{"compound": "wurtzite ZnO", "space_group": "P63mc", "system": "Ag on Zn's site next to a vacancy of O, charge +2, spin 1/2, about Cs symmetry, nucleus: Zn with 4 O at 1.96 to 1.98 Å, 3.52 Å from the atom with the most spin", "method": "PBEsol on HSE06 geometries", "remark": "the isotropic part lacks core polarization", "⁶⁷Zn Fermi contact parameter a [MHz]": -3.53, "axial hyperfine parameter b(⁶⁷Zn) (where A∥ = a + 2b) [MHz]": 1.24}